At the r2SCAN meta-GGA level, CuNiSc3Si (space group #11) (spin-restricted) shows a heat of formation of -0.5 eV atom⁻¹.